DFT results

Sr₃Ca₂Ag [P1̄] by r²SCAN => Ag–Ag nearest-neighbor distance 3.00 Å, minimum Ca–Ag interatomic distance 3.35 Å, minimum Sr–Ag interatomic distance 3.36 Å, minimum Sr–Ca interatomic distance 3.81 Å
ScTi3 [Pmmn] by r²SCAN => Ti–Ti nearest-neighbor distance 2.91 Å, minimum Sc–Ti interatomic distance 2.99 Å
Cs2TlCoF6 [Immm] by r2SCAN+U => minimum Co–F interatomic distance 1.92 Å, minimum Tl–F interatomic distance 2.65 Å, minimum Cs–F interatomic distance 3.24 Å
BiMnWO₆ [Cc] by r2SCAN+U => minimum W–O interatomic distance 1.82 Å, minimum Mn–O interatomic distance 1.91 Å, minimum Bi–O interatomic distance 2.23 Å
CuSO₄·H₂O [P1̄] by r2SCAN+U+rVV10 => minimum H–O interatomic distance 0.98 Å, minimum S–O interatomic distance 1.46 Å, minimum Cu–O interatomic distance 1.94 Å
La₂Rh₃PdIn₂ [P3m1] by r²SCAN => minimum Rh–In interatomic distance 2.71 Å, minimum Pd–In interatomic distance 2.76 Å, minimum La–Rh interatomic distance 2.97 Å
Mg₃Pt₂Sn [Pmc2₁] by r²SCAN => minimum Mg–Pt interatomic distance 2.65 Å, minimum Pt–Sn interatomic distance 2.79 Å
Tm2MoSbO8 [Cmmm] by r2SCAN+U => minimum Mo–O interatomic distance 1.88 Å, minimum Sb–O interatomic distance 1.95 Å, minimum Tm–O interatomic distance 2.15 Å
Mg₄Ir₇Sb₆ [Im3̄m] by r²SCAN => minimum Ir–Sb interatomic distance 2.66 Å, minimum Mg–Ir interatomic distance 3.01 Å
Na₂CeBiSe₄ [P2/m] by r2SCAN+rVV10 => minimum Bi–Se interatomic distance 2.95 Å, minimum Ce–Se interatomic distance 2.97 Å, minimum Na–Se interatomic distance 3.01 Å
Rb3BiBr6 [Pnma] by r2SCAN+rVV10 => minimum Bi–Br interatomic distance 2.83 Å, minimum Rb–Br interatomic distance 3.27 Å
Fe(SeO₄)F [P1̄] by r2SCAN+U => minimum Se–O interatomic distance 1.64 Å, minimum Fe–F interatomic distance 1.94 Å
Rb₅SbO₄Br₂ [Amm2] by r2SCAN+rVV10 => minimum Sb–O interatomic distance 1.89 Å, minimum Rb–O interatomic distance 2.80 Å, minimum Rb–Br interatomic distance 3.25 Å
CoCr(PO₄)₂ [P2₁/m] by r2SCAN+U => minimum P–O interatomic distance 1.51 Å, minimum Co–O interatomic distance 1.85 Å, minimum Cr–O interatomic distance 1.93 Å
PbN₂Cl₂ [C2/m] by r2SCAN+rVV10 => N–N nearest-neighbor distance 1.09 Å, minimum Pb–Cl interatomic distance 2.90 Å
Au₂Ga [Cmc2₁] by r²SCAN => minimum Au–Ga interatomic distance 2.61 Å